Formula & Space group & Case & Method & Result \\
\hline
rhombohedral RbTlSe & No. 160 & - & HSE06 & lowest optical-branch frequency at the BZ center (negative for an imaginary mode) 59.88 cm^-1 \\
PdGa3 & Cmcm & - & PET-OMat-S (machine-learned potential) & lowest optical-branch frequency at the BZ center (negative for an imaginary mode) 16.14 cm^-1 \\
trigonal Hf3ZrS8 & No. 164 & - & r²SCAN+D3(BJ) & lowest optical-branch frequency at the BZ center (negative for an imaginary mode) 59.43 cm^-1 \\
tetragonal Ti2ZnSn & No. 123 & - & HSE06 & lowest optical-branch frequency at the BZ center (negative for an imaginary mode) 150.2 cm^-1 \\
tetragonal InAlP2 & No. 122 & under biaxial strain of +1.5% in the (001) plane & HSE06 & lowest optical-branch frequency at the BZ center (negative for an imaginary mode) 88.50 cm^-1 \\
CsNa2P & R-3m & - & PET-MAD-S 1.6 (machine-learned potential) & lowest optical-branch frequency at the BZ center (negative for an imaginary mode) 39.83 cm^-1 \\
MgCdZnSe3 & P3m1 & - & r²SCAN & lowest optical-branch frequency at the BZ center (negative for an imaginary mode) 39.49 cm^-1 \\
cubic In2Ge2S7 & No. 227 & - & r²SCAN & lowest optical-branch frequency at the BZ center (negative for an imaginary mode) -67.41 cm^-1 \\
trigonal Al2Ge & No. 164 & - & r²SCAN+D3(BJ) & lowest optical-branch frequency at the BZ center (negative for an imaginary mode) 188.8 cm^-1 \\
LiHSe & Ama2 & - & PBEsol & lowest optical-branch frequency at the BZ center (negative for an imaginary mode) 73.36 cm^-1; average high-frequency dielectric constant 3.696; n_avg (long-wavelength limit, mean over directions) 1.922 \\
cubic Be3HgTe4 & No. 215 & under biaxial strain of -3% in the (110) plane & r²SCAN & lowest optical-branch frequency at the BZ center (negative for an imaginary mode) 50.30 cm^-1 \\
orthorhombic CsAlSeS & No. 40 & uniaxial strain ε = +0.5% along [001] & PBEsol & lowest optical-branch frequency at the BZ center (negative for an imaginary mode) 28.19 cm^-1; average high-frequency dielectric constant 3.533; n_avg (long-wavelength limit, mean over directions) 1.880 \\
trigonal BeCd2SeTe2 & No. 156 & - & LDA & lowest optical-branch frequency at the BZ center (negative for an imaginary mode) 25.33 cm^-1 \\
monoclinic HgZnCdSe3 & No. 9 & uniaxial strain ε = +2% along [010] & HSE06 & lowest optical-branch frequency at the BZ center (negative for an imaginary mode) 30.48 cm^-1 \\
tetragonal Sr5SSe4 & No. 139 & at 3 GPa & PBEsol & lowest optical-branch frequency at the BZ center (negative for an imaginary mode) 41.72 cm^-1; average high-frequency dielectric constant 5.452; n_avg (long-wavelength limit, mean over directions) 2.335; signed birefringence (n_ε − n_ω) -0.003 \\
wurtzite HgS & P63mc & - & r²SCAN+D3(BJ) & lowest optical-branch frequency at the BZ center (negative for an imaginary mode) 19.98 cm^-1 \\
KMg4Sb3 & R-3m & +3% biaxial strain in the (0001) plane, other dimensions held & r²SCAN & lowest optical-branch frequency at the BZ center (negative for an imaginary mode) 47.59 cm^-1 \\
rhombohedral InGa4AsSb4 & No. 160 & - & r²SCAN & lowest optical-branch frequency at the BZ center (negative for an imaginary mode) 30.80 cm^-1 \\
orthorhombic WO3 & No. 60 & at 12 GPa & SevenNet-0 (machine-learned potential) & lowest optical-branch frequency at the BZ center (negative for an imaginary mode) -117.1 cm^-1 \\
tetragonal Ti4Zn & No. 139 & +2.4% equibiaxial strain in (100), other strain components zero & PBEsol & lowest optical-branch frequency at the BZ center (negative for an imaginary mode) 102.1 cm^-1 \\
orthorhombic TaRu3Al2 & No. 65 & - & PBEsol & lowest optical-branch frequency at the BZ center (negative for an imaginary mode) 114.5 cm^-1; electron-phonon coupling parameter 0.182; electronic mean free path ℓ at 300 K 19.49 nm \\
SnGe4Si & P3m1 & - & PET-OMAD-S (machine-learned potential) & lowest optical-branch frequency at the BZ center (negative for an imaginary mode) 40.40 cm^-1; mean phonon thermal conductivity κ_ph at a temperature of 300 K 15.19 W m⁻¹ K⁻¹; phonon thermal conductivity κ_ph in the plane normal to c at 300 K 17.41 W m⁻¹ K⁻¹; c-axis lattice thermal conductivity at 300 K 10.77 W m⁻¹ K⁻¹; directionally averaged lattice thermal conductivity at 300 K without isotope scattering 16.30 W m⁻¹ K⁻¹ \\
CaF2-type PtAl2 & - & - & SevenNet-l3i5 (machine-learned potential) & lowest optical-branch frequency at the BZ center (negative for an imaginary mode) 194.5 cm^-1 \\
BaGeP2Se8 & C2/m & - & PBEsol & lowest optical-branch frequency at the BZ center (negative for an imaginary mode) -34.82 cm^-1 \\
RuPtGaGe & F-43m & - & MACE-MPA-0 (machine-learned potential) & lowest optical-branch frequency at the BZ center (negative for an imaginary mode) 91.54 cm^-1 \\
orthorhombic Ti2TaGe6 & No. 21 & - & PBEsol & lowest optical-branch frequency at the BZ center (negative for an imaginary mode) 92.11 cm^-1; electron-phonon coupling parameter 0.264; electronic mean free path ℓ at 300 K 10.96 nm \\
tetragonal NbPd4 & No. 87 & - & PBEsol & lowest optical-branch frequency at the BZ center (negative for an imaginary mode) 137.7 cm^-1 \\
cubic MgPtPdAl & No. 216 & - & HSE06 & lowest optical-branch frequency at the BZ center (negative for an imaginary mode) 108.5 cm^-1 \\
Na2Cu2ZrS4 & C2/m & - & HSE06 & lowest optical-branch frequency at the BZ center (negative for an imaginary mode) 65.88 cm^-1 \\
LiFe2IO6 & R3 & - & SevenNet-0 (machine-learned potential) & lowest optical-branch frequency at the BZ center (negative for an imaginary mode) 88.97 cm^-1 \\
monoclinic AgGaSe2O8 & No. 12 & - & r²SCAN+D3(BJ)-ATM & lowest optical-branch frequency at the BZ center (negative for an imaginary mode) 54.08 cm^-1; average high-frequency dielectric constant 3.340; n_avg (long-wavelength limit, mean over directions) 1.827 \\
tetragonal Tl2CaF4 & No. 139 & - & HSEsol & lowest optical-branch frequency at the BZ center (negative for an imaginary mode) -48.49 cm^-1 \\